Calculated properties

Formula  Symmetry  System  Functional  Remark  ⁹⁵Mo principal hyperfine coupling constant of smallest magnitude [MHz]  Middle-magnitude principal component of the molybdenum-95 hyperfine interaction [MHz]  ⁹⁵Mo hyperfine A-tensor eigenvalue with the largest absolute value [MHz]  ⁹⁵Mo isotropic HFCC due to spin polarization of the core electrons [MHz]
α-Al2O3  R-3c  Mo on Al's site, charge +1, spin 1, about C1 symmetry, nucleus: Mo with 6 O at 1.94 to 2.05 Å, part of the defect and with the most spin  HSE06  transition-metal guests' couplings missed their lab check; the orbital term is left out, and may be large  62.9  90.4  116  18.0